Simulation summary

With PBEsol, we obtain for hexagonal CaZnSn (P63mc) (r2SCAN lattice parameters and atomic positions) a ρ₀λ product along a (constant mean free path approximation) of 57.9 ×10⁻¹⁶ Ω m², a ρ₀λ product along c (constant mean free path approximation) of 114 ×10⁻¹⁶ Ω m² and a ρ×λ figure of merit (constant mean free path, from the isotropic average of the conductivity tensor) of 69.2 ×10⁻¹⁶ Ω m².
With r²SCAN-D4//ωB97X-D3(BJ) (ωB97X-V for some structures), we obtain for the reactant complex of the gas-phase oxidative addition Ru(PhEt) + NH3 → RuH(PhEt)(NH2) (triplet; PhEt: ethylbenzene) (remark: not checked against measurements) an enthalpy relative to the separated reactants at 298 K of -107.0 kJ mol⁻¹.
With HISS, we obtain for a stack of pseudomorphic Ge on Si0.25Ge0.75(001) (interface (1)) (remark: not checked against measurements) a conduction band offset (CBM of Si0.25Ge0.75 less that of Ge) of -0.05 eV.
With PBE0-D3(BJ)/SMD//B3LYP-D4, we obtain for the aqueous reaction CH6O6Si4 (SMILES C[Si]12O[SiH]3O[SiH](O[SiH](O3)O1)O2) + H2O → CH8O7Si4 (SMILES C[Si]1(O)O[SiH]2O[SiH](O)O[SiH](O2)O1) (undissociated molecules at 1 mol/L in pure water, no explicit solvent) (remark: checked against only a few measurements) a Gibbs free energy of reaction at 25 °C of -44.0 kJ mol⁻¹.
With optB88-vdW//rev-vdW-DF2, we obtain for scission of surface-bound CCHCHCC(CHC)CHO into surface-bound CCHCCHO and CCHCHC on Ru(10-15) (remark: not checked against measurements) a ΔE of reaction with adsorbates at infinite separation of -0.64 eV.
Calculations on a Ga DB backed by three N atoms near the interface of SiO2 with the polar faces of GaN (0.7 Å into the GaN from interface 1, the Ga face, (0001), of GaN against SiO2, total charge 0, reaction: Ga• + H2 → Ga-H + H) with HISS (remark: one path at one site in one model; the released atom ends up bonded, not free; not checked against measurements) yield a formation energy of the final state from the neutral dangling bond and gas-phase H2 of 0.44 eV and a reaction energy referenced to isolated reactants, with the products fully separated of 1.06 eV.
With ωB97M-V/C-PCM//B3LYP-D4 with no outer waters, we obtain for the reaction [Ru(H2PO4)(H2O)5]²⁺ + H2PO4⁻ ⇌ [Ru(H2PO4)2(H2O)4]⁺ + H2O in aqueous solution (ligand, in any protonation state: phosphate) (remark: the same calculation in ωB97M-V/SMD missed its lab check) a lg K for complex formation at 25 °C of 17.7.
With r²SCAN+rVV10, we obtain for the reaction Si2Cl6(g) → SiCl3* + SiCl3* (dissociative adsorption; the two halves go to the two atoms of one dimer) at whichever two nearby dimer atoms give the lowest path (bare Si and bare Si) on adsorbate-free Si(001)-(2×1) (2.36 nm² supercell) a change in zero-point energy from the separated reactants to the product of 0.04 eV.
With a collision-limit estimate on ωB97M-V//PBE0-D3(BJ), we obtain for the gas-phase reaction [GaH2(SH)]2 → 2 GaH2(SH) (remark: not checked against measurements) an upper-bound log10 k(p→∞) at 200 °C, with k in s⁻¹ of 5.7, an upper-bound log10 k(p→∞) at 300 °C, with k in s⁻¹ of 8.0 and an upper-bound log10 k(p→∞) at 400 °C, with k in s⁻¹ of 9.6.
With r²SCAN-D4/SMD//B3LYP-D4, we obtain for Si-Ge bond oxidation in an aqueous medium with H2O2 as the oxidizing agent (SiGe represented by a SiH(SiH3)2-GeH3 cluster) (3 additional explicit water molecules, 1 M etchant, stepwise oxidation) (remark: this method missed its lab check; ωB97M-V's barriers for Ge and SiGe are far above those from measured etch rates) an activation free energy at 25 °C (largest rise from the reactants or any earlier minimum) of 95.7 kJ mol⁻¹ and a log₁₀(k_TST/s⁻¹) per bond (25 °C, [etchant] = 1 M) of -4.0.
With LDA, we obtain for wurtzite GaN with 16.7% Ca and 16.7% Ti on the cation sublattice ((0001) film, -2% biaxial strain, one Ga32Ca8Ti8N48 SQS) (remark: the same calculation in r2SCAN+rVV10 missed its lab check) an ε∞ perpendicular to c of 6.46 and an extraordinary component of the high-frequency dielectric tensor, E ∥ c of 6.72.
With RPBE on rescaled r²SCAN geometries, we obtain for a free-standing 1.33 nm diameter [0001] nanowire of hexagonal tungsten carbide (P-6m2) (wire stoichiometry W19C19, 38 atoms in the 1D unit cell) (remark: not checked against measurements; partly reconstructed from the ideal cut) an excess energy with respect to bulk at 0 K of 0.654 eV per atom and an excess energy normalized by the nominal surface area at 0 K of 3.30 J/m^2.
With LC-ωPBE-D3(BJ)/SMD//B3LYP-D4, we obtain for the aqueous cleavage of the Si-Ge bond of SiH2(GeH3)-GeH3 (a cluster model of SiGe) by HF with HCl (3 further explicit waters, etchant at 1 mol/L, its parts already together, direct path with no adduct) (remark: this method missed its lab check) a Gibbs energy change ΔG for forming the prereaction complex from the separated reactants at 25 °C of 31.6 kJ mol⁻¹, a Gibbs free energy of the transition state (Si–F formation, Si–Ge cleavage, 3 H transfers) relative to the separated reactants at 25 °C of 130.1 kJ mol⁻¹ and a ΔG of the product complex vs. separated reactants (25 °C) of -34.7 kJ mol⁻¹.
With LAK on r²SCAN geometries, we obtain for InAs (F-43m) at a substitutional Be doping level of 5.6×10²⁰ cm⁻³ (In-site dopant fraction x = 3.12%) (periodically arranged neutral impurities, cell dimensions from r2SCAN+rVV10 for the undoped crystal, no spin-orbit interaction) (remark: not checked against measurements) a Fermi energy measured down from the top of the valence band in the dopant-free host with as many holes and a uniform neutralizing background of 0.175 eV.
Calculations on tetrakis(tert-butoxo)hafnium adsorbed on a full inhibitor layer of pyridine (bound by pyridine → C5H4N* + ½ H2; 4.7 per nm²) on bare Cu(111) (1.48 nm² cell) with transition-state theory on optB88-vdW//r²SCAN+rVV10 (remark: not checked against measurements; with estimated vibrations) yield a base-10 logarithm of the rate constant for desorption of the intact molecule in s⁻¹ at 150 °C of 8.2, a base-10 logarithm of the rate constant for desorption of the intact molecule in s⁻¹ at 250 °C of 10.7 and a base-10 logarithm of the rate constant for desorption of the intact molecule in s⁻¹ at 350 °C of 12.3.
Calculations on the reaction O-H* + MoF6 → O-MoF5* + HF on amorphous WO3 with 4.1 OH per nm² (a model of tungsten's native oxide) (1.46 nm² cell) with rev-vdW-DF2//r²SCAN+rVV10 (remark: r2SCAN+rVV10 missed its lab check on barriers; one patch of a glass that a learned potential made) yield an activation barrier from the adsorbed state of 0.94 eV and a transition-state energy relative to the separated reactants of 0.55 eV.
With DD-r²SCAN, we obtain for the Si–N complex (Si_Al–N_i) in aluminum nitride (lowest-energy structure taken separately for each charge) (remark: not checked against measurements) a minimum principal component of the elastic dipole tensor for q = 0 (positive = expansive) of 3.7 eV, an intermediate principal elastic dipole component, charge 0 (sign convention: positive = expansive) of 4.0 eV and a largest eigenvalue of the defect force-dipole tensor at charge 0 (positive when the defect expands the lattice) of 21.1 eV.
Calculations on gaseous GaH2(OH) (name: dihydrido(hydroxo)gallium) with binary-encounter-Bethe (BEB) theory on Hartree-Fock orbitals with an ωB97M-V threshold (remark: not checked against measurements) yield a total ionisation cross section σ_ion for 100 eV electrons of 5.37 Å², a total ionisation cross section σ_ion for 200 eV electrons of 4.55 Å², a total ionisation cross section σ_ion for 500 eV electrons of 2.93 Å² and a total ionisation cross section σ_ion for 1000 eV electrons of 1.88 Å².
Calculations on polar orthorhombic HfO2 with Si substituting for 6.25% of the cations (polar-phase (001) in-plane lattice, ε∥ = +1%, this phase in its lowest-energy epitaxial orientation, single quasirandom Hf30Si2O64 supercell) with PBEsol (remark: not checked against measurements) yield a minimum pseudocubic lattice parameter of 4.963 angstrom, a second-longest pseudocubic lattice parameter of 5.038 angstrom and a longest pseudocubic lattice constant of 5.317 angstrom.
With ωB97M-V//ωB97X-D3(BJ), we obtain for gaseous WOCl4(OMe2) (name: tetrachloro(dimethyl ether)oxotungsten) a W 5d contribution to the orbital occupied by the extra electron at the optimized anion geometry of 68 %, a Cl 3p contribution to the orbital occupied by the extra electron at the optimized anion geometry of 29 % and an RMS radius of the excess-electron orbital in the relaxed anion of 1.7 angstrom.
With RPBE, we obtain for the zirconium adatom on the aluminum/zirconium-terminated (100) face of L1_2-ordered Zr3Al (as-cleaved surface cell kept, top atoms shifted to the lowest minimum found) (remark: not checked against measurements; its lowest form is Zr on Al's site plus Al adatom) an E_form^eff (T = 300 °C, vs. bulk crystal at exact stoichiometry) of 1.18 eV.
Calculations on O interstitial defect in a low-density amorphous InGaZnO4 network (5.24 g cm⁻³) (at a site where it rests at charge 0 as a peroxide ion, with O bonded to Ga at 1.99 Å, In at 2.21 Å, and O bonded to Zn at 2.07 Å, In at 2.25 Å, Zn at 2.29 Å) with DD-PBE0 (remark: a learned potential made the glass; not checked against measurements, and a related check on crystals missed; one site in one model; includes a lasting rearrangement of the glass) yield an Ec − ε(0/2-) of 1.64 eV and an ε(0/2-) − Ev of 2.10 eV.
With binary-encounter-Bethe (BEB) theory on Hartree-Fock orbitals with an ωB97M-V threshold, we obtain for gaseous GeI2 (name: diiodogermylene) (remark: not checked against measurements) a σ_max (total electron-impact ionization) of 14.4 Å² and an electron energy at the ionization cross section maximum of 52 eV.
Calculations on a full inhibitor layer of 1,3-diisopropylimidazol-2-ylidene (bound by IiPr + H* → C9H17N2*) on methylated amorphous SiO2 (a model of SiOCH), with 2.8 Si-CH3 and 1.4 OH per nm² (1.45 nm² cell, 0.7 molecules per nm²) with r²SCAN+rVV10 (remark: one more molecule would fit; one patch of a glass that a learned potential made; the slab may have a lower form) yield a mean Bader (QTAIM) charge of a molecule's largest adsorbed fragment of 0.88 e and an inhibitor-induced change in the dipole moment of the cell, relative to the uninhibited surface, positive if its positive end points away from the surface of 0.59 e Å.